Calculated properties

When the 4H-SiC/CaHfO3 interface is calculated with DFT-r2SCAN (remark: a learned potential made the glass), the density of the insulating layer is 5.96 g/cm3 and the electronic contribution to the insulator's dielectric constant is 3.48. We ran DFT-r2SCAN on the 4H-SiC/Sc0.6Hf0.4O1.7 interface (remark: a learned potential made the glass) and found that its density of the insulating layer is 5.95 g/cm3 and its electronic contribution to the insulator's dielectric constant is 4.08. When the GaN/Hf0.6Ti0.4O2 interface is calculated with DFT-r2SCAN (remark: a learned potential made the glass), the density of the insulating layer is 6.73 g/cm3 and the electronic contribution to the insulator's dielectric constant is 4.37. When the GaN/Hf0.8Ho0.2O1.63N0.18 interface is calculated with DFT-r2SCAN (remark: a learned potential made the glass), the density of the insulating layer is 8.97 g/cm3 and the electronic contribution to the insulator's dielectric constant is 4.31.